DFT results

trigonal MgCsSbBr6 (space group P312, No. 149) (under 3 GPa pressure) was studied in DFT-r2SCAN, where its lowest zone-center optical phonon frequency (negative if imaginary) equals -31.73 cm^-1, its average high-frequency dielectric constant equals 3.751, its static refractive index n(0) averaged over directions equals 1.937 and its refractive index difference ne − no equals -0.105.
chalcopyrite GaAgS2 (space group I-42d, No. 122) was studied in DFT-r2SCAN, where its lowest zone-center optical phonon frequency (negative if imaginary) equals 34.53 cm^-1.
Within EAM (force field), AgTi4 (space group I4/mmm) is found to have a lowest zone-center optical phonon frequency (negative if imaginary) of 82.58 cm^-1.
Within DFT-HSE06, monoclinic BiNa2SbSe4 (space group P2/m, No. 10) is found to have a lowest zone-center optical phonon frequency (negative if imaginary) of -36.13 cm^-1.
Within DFT-r2SCAN, tetragonal AlGa2P2Sb (space group I-4m2, No. 119) (under 4.5 GPa pressure) is found to have a lowest zone-center optical phonon frequency (negative if imaginary) of 63.45 cm^-1, a Tr(κL)/3 at 300 K of 25.21 W/(m K), a lattice thermal conductivity perpendicular to the c axis at 300 K of 29.12 W/(m K) and an isotropic average of the lattice thermal conductivity tensor at 300 K in the absence of isotopic disorder of 25.74 W/(m K).
Hf2IrCo3 (space group R-3m) was studied in DFT-r2SCAN (remark: doubtful: the cells may be in different spin or electronic states, so their differences needn't come from the stated change), where its lowest zone-center optical phonon frequency (negative if imaginary) equals 89.66 cm^-1.
Within DFT-r2SCAN, monoclinic Zn2Pb2Se3Te (space group Cm, No. 8) is found to have a lowest zone-center optical phonon frequency (negative if imaginary) of 34.00 cm^-1.
Within Stillinger-Weber (force field), Cd3HgS2Se2 (space group R3m) (+3% biaxial strain in the (10-10) plane, other dimensions held) is found to have a lowest zone-center optical phonon frequency (negative if imaginary) of 45.23 cm^-1.
Within HISS, hexagonal PtTe (space group P6_3/mmc, No. 194) is found to have a lowest zone-center optical phonon frequency (negative if imaginary) of 34.75 cm^-1.
Within DFT-PBEsol, tetragonal Al3In2PAs4 (space group I-4m2, No. 119) (under 4 GPa pressure) is found to have a lowest zone-center optical phonon frequency (negative if imaginary) of 42.96 cm^-1.
monoclinic SnAu2Cu3 (space group C2/m, No. 12) (under biaxial strain of -3% in the (010) plane, other dimensions fixed) was studied in PET-OMAD-S (machine-learned potential), where its lowest zone-center optical phonon frequency (negative if imaginary) equals 84.93 cm^-1.
Within r2SCAN+rVV10, trigonal Ti2MoHfS8 (space group P3m1, No. 156) is found to have a lowest zone-center optical phonon frequency (negative if imaginary) of 22.88 cm^-1.
K2CdSiSe4 (space group I-42m) was studied in BEEF-vdW, where its lowest zone-center optical phonon frequency (negative if imaginary) equals 58.69 cm^-1.
Ag2ZnGeS4 (space group I-42m) was studied in DFT-HSE06, where its lowest zone-center optical phonon frequency (negative if imaginary) equals 51.10 cm^-1.
tetragonal Pb4PBiO (space group I4mm, No. 107) was studied in DFT-HSE06, where its lowest zone-center optical phonon frequency (negative if imaginary) equals -90.54 cm^-1.
orthorhombic MgK2H3F (space group Immm, No. 71) ((001)-plane biaxial strain: -1%) was studied in r2SCAN+D3(BJ), where its lowest zone-center optical phonon frequency (negative if imaginary) equals 118.5 cm^-1, its average high-frequency dielectric constant equals 2.644 and its static refractive index n(0) averaged over directions equals 1.626.
SrSn4Se5 (space group Immm) (-2% uniaxial strain along [010]) was studied in DFT-PBEsol, where its lowest zone-center optical phonon frequency (negative if imaginary) equals 39.10 cm^-1.
Within BEEF-vdW, tetragonal AlNi2Mg (space group P4/mmm, No. 123) is found to have a lowest zone-center optical phonon frequency (negative if imaginary) of 107.8 cm^-1.
Within DFT-PBEsol, eta-Ti3N2 (under 15 GPa pressure) is found to have a lowest zone-center optical phonon frequency (negative if imaginary) of 142.1 cm^-1.
Within DFT-PBEsol, Ag2Zn3 (space group R-3m) is found to have a lowest zone-center optical phonon frequency (negative if imaginary) of 92.10 cm^-1.
Within MACE-MPA-0 (machine-learned potential), tetragonal RuNiZr4 (space group I422, No. 97) is found to have a lowest zone-center optical phonon frequency (negative if imaginary) of 90.86 cm^-1.
TiMoGe2Si2 (space group Amm2) (+1% uniaxial strain along [001]) was studied in CHGNet 0.3.0 (machine-learned potential), where its lowest zone-center optical phonon frequency (negative if imaginary) equals -42.68 cm^-1.
rhombohedral SnCuS3 (space group R-3, No. 148) (-2.25% strain along [0001], no Poisson relaxation) was studied in r2SCAN+D3(BJ), where its lowest zone-center optical phonon frequency (negative if imaginary) equals 66.28 cm^-1.
Within DFT-PBEsol, rhombohedral Ga4InPAs4 (space group R3m, No. 160) (under 1 GPa pressure) is found to have a lowest zone-center optical phonon frequency (negative if imaginary) of 35.87 cm^-1.